First-principles data

At the RPBE on rescaled r2SCAN geometries level, a free-standing 1.48 nm thick (110) film of RuAl in Pm-3m (7 atomic layers) (remark: not checked against measurements) shows an excess energy over the bulk crystal (0 K) of 0.237 eV/atom and an excess energy per nominal surface area (0 K) of 2.06 J/m².

According to r2SCAN meta-GGA, a free-standing (10-10) nanofilm (thickness 0.51 nm) of NTa in P-6m2 (4-atomic-layer slab, asymmetrically terminated, topmost layer Ta) (remark: not checked against measurements) has an excess energy over the bulk crystal (0 K) of 0.797 eV/atom and an excess energy per nominal surface area (0 K) of 3.01 J/m².